First-principles data

Formula	Symmetry	Case	Method	Remark	Result
Hf-Pd-Cu compound Hf2PdCu2	#127	substitutional Ni impurity at the Pd site, on 1 of 6 sublattice sites	OFR2	doubtful: it includes the strain energy of another functional's geometry	ΔE_sub 0.99 eV
Ca-Mg-Cu compound CaMgCu	#57	substitutional Al impurity at the Mg site, on 1 of 8 sublattice sites	HSE06	doubtful: it includes the strain energy of another functional's geometry	ΔE_sub -0.40 eV
Hf-Ta compound Hf2Ta3	-	(001) slab, ~9 Å thick ({433} of the parent cubic lattice)	PBEsol	-	cell length a 4.737 Å; lattice parameter b 13.81 Å; mean NN distance 2.737 Å; geometric thickness (center to center of the outermost atoms) 7.916 Å
Ti2RhPtCu2Al2	#115	neutral Cu vacancy defect (site 2 of 2), relative to the pure elements, supercell of 32 atoms	HSE06	doubtful: it includes the strain energy of another functional's geometry	defect formation energy 0.62 eV
Ca-Rh-Au compound Ca4RhAu3	#166	neutral antisite Rh on the Au sublattice (14-fold site), 32-atom supercell	mTASK	-	electronic density of states near the Fermi level (within about 0.4 eV) 0.384 states/eV per atom
niobium carbide (NbC)	#38	-	HSE06	-	electronic density of states near the Fermi level (within about 0.4 eV) 0.602 states/eV per atom
Y6VO12	R-3	-	PBEsol	-	electronic density of states near the Fermi level (within about 0.4 eV) 0.466 states/eV per atom; spin polarisation near the Fermi level -21.70 %; largest local magnetic moment (spin contribution) 0.147 Bohr magnetons
Al2S2ClBr	Cm	Te substituting for S (site 2 of 2), 1 in 12	r2SCAN+D3(BJ)	-	cell length a 14.07 Å; lattice parameter b 3.700 Å; cell length c 6.650 Å; average nearest-neighbor distance at the 3-coordinate dopant site 2.616 Å; per-atom volume change ΔV/V0 2.893 %
Co-Pt-Ni compound Co2PtNi4	#44	(010) surface, 7.0 Å thin film	PBEsol	-	work function Φ 4.97 eV
yttrium scandium indium nitride (Y3Sc2InN6)	#164	neutral Y vacancy defect (site 1 of 2), 48-atom supercell	r2SCAN	doubtful: the moment doesn't fit the electron count, so bands are partly filled on this k-mesh	calculated widest gap in the density of states around EF 0.951 eV; calculated highest occupied to lowest unoccupied eigenvalue gap 0.000 eV
Ta2VFe3	P63/mmc	neutral Fe vacancy, 36-atom cell	r2SCAN	doubtful	average outward breathing displacement of the defect's nearest neighbours -0.019 Å; maximum host-atom displacement Δr_max 0.184 Å
Ag3Br2Cl2	#2	-	PBEsol	-	V/N 23.5 Å³/atom